Computed values

At the r²SCAN level, niobium substituting for gallium in luzonite-type Ga0.75Al0.25As (chemically ordered alloy) (remark: the spin is unsure) shows a number of singly occupied orbitals in the +2 charge state of 0.0, a number of singly occupied orbitals in the +1 charge state of 1, a number of singly occupied orbitals in the 0 charge state of 2, an on-site magnetic moment of Nb in the +1 charge state, integrated over the PAW sphere of 0.73 Bohr magnetons and an on-site magnetic moment of Nb in the 0 charge state, integrated over the PAW sphere of 1.35 Bohr magnetons.
At the r²SCAN level, an arsenic interstitial in ordered Mg0.125Zn0.875Se in F-43m (chemically ordered alloy) (remark: the spin is unsure; a lower state may be missing; the guest may have taken a host atom's site) shows a number of singly occupied orbitals in the +3 charge state of 0.0.